First-principles data

orthorhombic Ga₂PdZr (space group #62) by DFT-r2SCAN => DOS(EF) 0.14 per eV per atom
Co2PtNb4Se12 (space group C2/m) by r2SCAN+rVV10 => DOS(EF) 0.15 per eV per atom
BaNi2As4 (space group Immm) by DFT-r2SCAN => DOS(EF) 0.27 per eV per atom
RuAuSb6 (space group C2/m) by r2SCAN+rVV10 => DOS(EF) 0.44 per eV per atom
tetragonal SnNbTa (space group #107) by DFT-r2SCAN => DOS(EF) 0.39 per eV per atom
tetragonal CuRh₃Zr₈ (space group #123) by DFT-r2SCAN => DOS(EF) 0.67 per eV per atom
Ho3NiGe2 (space group Pnma) by DFT-r2SCAN => DOS(EF) 0.44 per eV per atom
hexagonal Cu₆GeNbS₈ (space group #186) by DFT-r2SCAN => DOS(EF) 0.43 per eV per atom
rhombohedral SnCe₃Cs₃Se₈ (space group #166) by r2SCAN+rVV10 => DOS(EF) 0.91 per eV per atom
cubic InPtNiTi (space group #216) by DFT-r2SCAN => DOS(EF) 0.82 per eV per atom
orthorhombic Au₁₀SrBa (space group #47) by DFT-r2SCAN => DOS(EF) 0.38 per eV per atom
CaCuSi2 (space group P21/m) by DFT-r2SCAN => DOS(EF) 0.18 per eV per atom
monoclinic Pt₂Sr₅ (space group #15) by DFT-r2SCAN => DOS(EF) 0.55 per eV per atom
V5Ge2As (space group I4/mcm) by DFT-r2SCAN => DOS(EF) 0.77 per eV per atom
monoclinic ZnRu₂La₈ (space group #12) by DFT-r2SCAN => DOS(EF) 0.97 per eV per atom
RuPd2Pt (space group P4mm) by DFT-r2SCAN => DOS(EF) 1.14 per eV per atom